DFT results

crystal & system & method & remark & initial-state Bader charge of Ir (no core hole) [e] & atoms-in-molecules (AIM) charge on Ir with the core vacancy present and its charge counted [e] & spread of initial-state Ir 4f7/2 binding-energy shifts over like sites (maximum minus minimum) [eV] \\
\hline
Ir(111), with a quarter layer of O in fcc hollows (2×2) & surface Ir atom (bonded to O and 9 Ir, and to Br of the adsorbate; 1.1 Å below the adsorbate-free surface's top heavy atom; one of 3 alike) beside reacted SiBr4 (split into Br2Si (on Ir and O) and 2 × Br (on Ir)), coverage 0.98 per nm² & r2SCAN on r2SCAN+rVV10 geometries & other products may be lower & 0.26 & 0.09 & 0.16 \\